Computed values

According to PET-MAD-S 1.6 (machine-learned potential), HgZnSSe in #160 has a C44 of 18.56 GPa, a Poisson's ratio (Voigt–Reuss–Hill average) of 0.342, a v_L (polycrystal) of 3.622 km s⁻¹, a shear sound speed (polycrystalline) of 1.776 km s⁻¹ and a Debye temperature from elastic constants of 204.9 K.

At the PET-OMat-S (machine-learned potential) level, BaAgSn₃ in #107 shows a C44 of 17.75 GPa, a Poisson's ratio (Voigt–Reuss–Hill average) of 0.355, a v_L (polycrystal) of 3.017 km s⁻¹, a shear sound speed (polycrystalline) of 1.429 km s⁻¹ and a Debye temperature from elastic constants of 154.3 K.